Computed values

We ran r²SCAN on ordered Cs<sub>0.5</sub>Rb<sub>0.5</sub>Os<sub>2</sub>O<sub>6</sub> (space group I-4m2, #119) and found that its density of states within about 0.4 eV of the Fermi level is 0.577 states/eV per atom.
When a neutral Na vacancy defect in NaTh<sub>3</sub> (space group Pm-3m, #221) (32 atoms/cell) is calculated with r²SCAN, the density of states within about 0.4 eV of the Fermi level is 1.376 states/eV per atom.
We ran PBEsol on Zn substituting for Al in ordered In<sub>0.5</sub>Al<sub>0.5</sub>As (space group P-3m1, #164) (1 of 9 replaced) (remark: doubtful) and found that its density of states within about 0.4 eV of the Fermi level is 0.406 states/eV per atom.
When the neutral H interstitial in ordered Ta<sub>0.8</sub>Nb<sub>0.2</sub>N (space group P-6m2, #187) (40 atoms/cell) is calculated with r²SCAN (remark: doubtful: the average over energy may be far from the value at the Fermi level itself, and can even change the other way), the density of states within about 0.4 eV of the Fermi level is 0.065 states/eV per atom.
When neutral Mo on the Nb site (site 2 of 2) in NbMoN<sub>2</sub> (space group P3m1, #156) (32 atoms/cell) is calculated with AM05, the density of states within about 0.4 eV of the Fermi level is 0.334 states/eV per atom.
We ran SCAN on Bi substituting for Ta in TaWCN (space group Pmm2) (25% Bi) and found that its density of states within about 0.4 eV of the Fermi level is 0.270 states/eV per atom.
When a neutral N vacancy defect (site 2 of 3) in Ga<sub>2</sub>Al<sub>2</sub>N<sub>3</sub>P (space group Pmm2, #25) (32 atoms/cell) is calculated with PBE, the density of states within about 0.4 eV of the Fermi level is 0.101 states/eV per atom.
When Pt substituting for Cu (site 3 of 4) in Ag<sub>3</sub>Cu<sub>4</sub>Al<sub>3</sub> (space group P3m1, #156) (25% Pt doping) is calculated with r²SCAN, the density of states within about 0.4 eV of the Fermi level is 0.282 states/eV per atom.
When HfTe<sub>2</sub> (space group P-3m1, #164) is calculated with PBE, the density of states within about 0.4 eV of the Fermi level is 0.268 states/eV per atom.
When Au substituting for Ru in Ru2NiAl3 (space group Cmmm) (under +0.75% of biaxial strain in the (001) plane, 25% Au) is calculated with r²SCAN, the density of states within about 0.4 eV of the Fermi level is 0.327 states/eV per atom.
When ordered Sn<sub>0.9</sub>Si<sub>0.1</sub> (space group R3m, #160) is calculated with r²SCAN, the density of states within about 0.4 eV of the Fermi level is 0.069 states/eV per atom.
When O substituting for C in hexagonal WC (space group P-6m2, #187) (1 of 18 replaced) is calculated with r²SCAN, the density of states within about 0.4 eV of the Fermi level is 0.098 states/eV per atom.
When a neutral Nb vacancy in Nb3Rh (space group Pm-3n) (32-atom cell) is calculated with PBE, the density of states within about 0.4 eV of the Fermi level is 0.970 states/eV per atom.
We ran PBE on C substituting for P (next to 3 Ta and 3 W) in TaWMoP3 (space group P3m1) (1 in 12) and found that its density of states within about 0.4 eV of the Fermi level is 0.398 states/eV per atom.
We ran r2SCAN+rVV10 on α-SnO and found that its density of states within about 0.4 eV of the Fermi level is 0.038 states/eV per atom.
We ran PBEsol on ordered WGe<sub>0.5</sub>Si<sub>1.5</sub> (space group Cmmm, #65) and found that its density of states within about 0.4 eV of the Fermi level is 0.160 states/eV per atom, its shear modulus (Hill average) is 186.3 GPa and its Young's modulus (Hill average) is 437.2 GPa.